We ran r²SCAN molecular dynamics on one impact of a neutral 50 eV Ar atom on β-Si₃N₄(0001) with 6.0 NH₂ and 6.0 NH groups per nm², Cl-substituted at 6.0 NH₂ sites per nm² (perpendicular incidence, target point 0.1 Å from the highest Si, line 1.00 Å from Cl lying 1.7 Å above the top and 0.10 Å from Si lying 0.1 Å below the top, substrate at 0 K, depth zero at the host's highest atom and negative above it) (remark: one trajectory, not a mean) and found that its kinetic energy of the slab (at 32.1 fs) is 18.18 eV, its kinetic energy of the slab (at 72.7 fs) is 17.65 eV, its kinetic energy of the slab (at 125.9 fs) is 18.58 eV, its kinetic energy of the slab (at 191.3 fs) is 10.39 eV, its kinetic energy of the slab (at 238.8 fs) is 10.29 eV and its kinetic energy of the slab (at 279.9 fs) is 6.52 eV.
When one impact of a neutral 25 eV He atom on surface obtained by adding 13.5 F atoms per nm² to pristine Si(100) with tilted dimers in p(2×2) order (incident at 90° to the surface plane, undeflected path 0.72 Å from F and 1.81 Å from Si, respectively 1.0 Å above and 0.2 Å below the highest host atom, depth positive below that atom, target temperature 0 K) is calculated with r²SCAN molecular dynamics (remark: one trajectory, not a mean), the kinetic energy of the slab (at 12.9 fs) is 2.06 eV, the kinetic energy of the slab (at 15.1 fs) is 2.45 eV, the kinetic energy of the slab (at 24 fs) is 4.92 eV, the kinetic energy of the slab (at 25.1 fs) is 6.79 eV, the kinetic energy of the slab (at 43.9 fs) is 8.64 eV and the kinetic energy of the slab (at 58.9 fs) is 8.08 eV.
We ran r²SCAN molecular dynamics on one impact of a neutral 50 eV Ar atom on reconstructed F-terminated a-Al₂O₃ surface (incidence angle 0° from the normal, aiming point displaced 0.1 Å from the centre of the widest gap between the outermost atoms, closest approach of the incident line 0.39 Å to Al 1.4 Å down and 1.55 Å to O 0.9 Å down from the top, substrate temperature 0 K, depths taken below the uppermost host atom, with negative values above it) (remark: one trajectory, not a mean; a learned potential made the glass) and found that its kinetic energy of the slab (at 33.1 fs) is 30.08 eV, its kinetic energy of the slab (at 52.9 fs) is 20.00 eV, its kinetic energy of the slab (at 102.1 fs) is 12.51 eV, its kinetic energy of the slab (at 124.8 fs) is 13.33 eV, its kinetic energy of the slab (at 146.2 fs) is 12.87 eV and its kinetic energy of the slab (at 187.4 fs) is 11.73 eV.
When one impact of a neutral 50 eV Ar atom on α-quartz SiO₂(0001) bearing 9.7 nm⁻² geminal silanols, OH-to-Cl exchanged at 9.7 nm⁻² (normal incidence, aimed 0.1 Å from the highest Si atom, on a line passing 1.31 Å from an Cl 1.5 Å above the top and 0.10 Å from an Si at the top, slab at 0 K, depths below the host's highest atom, negative above it) is calculated with r²SCAN molecular dynamics (remark: one trajectory, not a mean), the kinetic energy of the slab (at 207.8 fs) is 14.46 eV and the kinetic energy of the slab (at 499.3 fs) is 5.79 eV.